Compound	Symmetry	Functional	Result
SrY3Co	Pm-3m, no. 221	r²SCAN	bare plasma frequency ωpl 2.15 eV; r.m.s. Fermi speed 2.45 ×10⁵ m/s; ρλ 26.9 ×10⁻¹⁶ Ω m²
NaLuMo2O8	I-4, no. 82	r²SCAN	sodium electric field gradient (Vzz) -0.34 ×10²¹ V/m²; η of the EFG at Na 0.00; size of the Na NMR quadrupolar coupling CQ 0.858 MHz; highest zero-field quadrupole resonance frequency of the Na nuclei 0.429 MHz; lutetium electric field gradient (Vzz) -6.67 ×10²¹ V/m²; η of the EFG at Lu 0.00
CaScGe	P4/nmm	r²SCAN	formation energy -0.7 eV per atom
NiTeSe	P3m1, no. 156	r²SCAN+rVV10	ρλ along the worst axis 16.1 ×10⁻¹⁶ Ω m²